Computed values

Task: estimate the r2SCAN+rVV10 result for InSb [Pmma].
Answer: crystallographic density Dx 5.54 g/cm³, cohesive energy per atom 2.78 eV per atom and density of states at the Fermi level 0.073 per eV per atom
Measurements on InSb (F-43m) find a cohesive energy of 542 kJ/mol (heats of formation). Measurements on InSb (zincblende, F-43m) find a density of 5780 kg/m³, or 5.78 g/cm³ (298 K).

Task: estimate the revTPSS result for Fe3Al [Pm-3n].
Answer: crystallographic density Dx 6.89 g/cm³ and density of states at the Fermi level 0.49 per eV per atom
In experiments on Fe3Al (Fm-3m), the density is 6.72 g/cm³.

Task: estimate the r2SCAN meta-GGA result for TaNb₂O₅ [P1̄].
Answer: crystallographic density Dx 7.08 g/cm³, energy above the convex hull of competing phases 2 meV/atom, cohesive energy per atom 7.10 eV per atom and density of states at the Fermi level 0.10 per eV per atom

Q: What does r2SCAN+rVV10 give for Pt₂GaSe₅F [Pm]?
A: The crystallographic density Dx is 7.31 g/cm³, the energy above the convex hull of competing phases is 63 meV/atom and the cohesive energy per atom is 4.09 eV per atom.

Q: What does r2SCAN+U give for SrZnNiO₃ [Pmmn]?
A: The crystallographic density Dx is 5.94 g/cm³.

Task: estimate the r2SCAN meta-GGA result for ilmenite-type MgGeO₃ [R3̄].
Answer: crystallographic density Dx 4.96 g/cm³, energy above the convex hull of competing phases 9 meV/atom and cohesive energy per atom 5.16 eV per atom
In experiments on MgGeO3 (R-3), the density is 4.97 g/cm³ (ilmenite).

Task: estimate the r2SCAN meta-GGA result for Ba3In4O9 [R32].
Answer: crystallographic density Dx 6.83 g/cm³, energy above the convex hull of competing phases 18 meV/atom and cohesive energy per atom 4.82 eV per atom

Task: estimate the r2SCAN meta-GGA result for Y3B2 [P21/m].
Answer: crystallographic density Dx 4.74 g/cm³, energy above the convex hull of competing phases 37 meV/atom, cohesive energy per atom 5.29 eV per atom and density of states at the Fermi level 0.51 per eV per atom

Task: estimate the r2SCAN meta-GGA result for BaHfAl [Pmmm].
Answer: crystallographic density Dx 5.47 g/cm³, energy above the convex hull of competing phases 201 meV/atom, cohesive energy per atom 4.11 eV per atom and density of states at the Fermi level 0.78 per eV per atom

Q: What does r2SCAN meta-GGA give for Fe₂OSe₂ [Imm2]?
A: The crystallographic density Dx is 4.11 g/cm³ and the cohesive energy per atom is 4.12 eV per atom.

Q: What does r2SCAN+rVV10 give for Mg₂WSe₅ [Pnnm]?
A: The crystallographic density Dx is 4.32 g/cm³, the energy above the convex hull of competing phases is 344 meV/atom and the cohesive energy per atom is 3.82 eV per atom.

Q: What does r2SCAN meta-GGA give for Y₂Pt₃Si [P6₃/mmc]?
A: The crystallographic density Dx is 10.69 g/cm³, the energy above the convex hull of competing phases is 206 meV/atom, the cohesive energy per atom is 6.09 eV per atom and the density of states at the Fermi level is 0.50 per eV per atom.

Q: What does r2SCAN+rVV10 give for FeHfNS2 [P3m1]?
A: The crystallographic density Dx is 5.97 g/cm³, the energy above the convex hull of competing phases is 158 meV/atom and the cohesive energy per atom is 5.66 eV per atom.

Task: estimate the r2SCAN+rVV10 result for SnMo3SiN5 [P-3].
Answer: crystallographic density Dx 6.45 g/cm³, energy above the convex hull of competing phases 45 meV/atom, cohesive energy per atom 5.75 eV per atom and density of states at the Fermi level 0.12 per eV per atom

Task: estimate the r2SCAN+U result for NiCr2ZrO6 [Ibca].
Answer: crystallographic density Dx 5.37 g/cm³ and energy above the convex hull of competing phases 91 meV/atom

Q: What does r2SCAN+U give for LaTi7O12 [Cc]?
A: The crystallographic density Dx is 4.71 g/cm³.

Task: estimate the r2SCAN+U result for CuVF₄ [P2₁/c].
Answer: crystallographic density Dx 4.47 g/cm³, energy above the convex hull of competing phases 101 meV/atom and density of states at the Fermi level 0.25 per eV per atom

Q: What does r2SCAN meta-GGA give for Ni5B3 [C2/m]?
A: The crystallographic density Dx is 7.95 g/cm³, the energy above the convex hull of competing phases is 1 meV/atom, the cohesive energy per atom is 5.51 eV per atom and the density of states at the Fermi level is 0.41 per eV per atom.

Task: estimate the r2SCAN+U result for TmCuO₃ [Pnma].
Answer: crystallographic density Dx 8.91 g/cm³ and energy above the convex hull of competing phases 62 meV/atom

Task: estimate the r2SCAN+rVV10 result for Li₂BiO₂(IO₃) [Pnnm].
Answer: crystallographic density Dx 5.86 g/cm³, energy above the convex hull of competing phases 102 meV/atom and cohesive energy per atom 3.68 eV per atom

Q: What does r2SCAN meta-GGA give for Al₂WO₆ [P4₂/mnm]?
A: The crystallographic density Dx is 6.40 g/cm³, the energy above the convex hull of competing phases is 13 meV/atom and the cohesive energy per atom is 6.43 eV per atom.

Q: What does r2SCAN+U give for CoO [C2/m]?
A: The crystallographic density Dx is 6.42 g/cm³ and the energy above the convex hull of competing phases is 40 meV/atom.
In experiments on CoO (fcc, Fm-3m), the density is 6.45 g/cm³.

Q: What does r2SCAN+rVV10 give for Ti₂TaS₅ [C2/m]?
A: The crystallographic density Dx is 5.03 g/cm³, the energy above the convex hull of competing phases is 10 meV/atom, the cohesive energy per atom is 5.70 eV per atom and the density of states at the Fermi level is 0.43 per eV per atom.

Q: What does r2SCAN+rVV10 give for RhSiSb [P1]?
A: The crystallographic density Dx is 7.35 g/cm³, the energy above the convex hull of competing phases is 116 meV/atom, the cohesive energy per atom is 4.94 eV per atom and the density of states at the Fermi level is 0.39 per eV per atom.